At the PBEsol+DMFT level, a (110) slab of InNiBi [F4̄3m] (film thickness 6.7 Å) shows a calculated band gap of 0.00 eV.